[PBEsol] cadmium gallate (CdGa2O4) [P-42m, tetragonal], (001)-plane biaxial strain: -1.2%: lowest optical phonon at the zone centre (negative if imaginary) = 83.00 cm⁻¹, mean electronic relative permittivity = 4.026, long-wavelength refractive index (mean over directions) = 2.006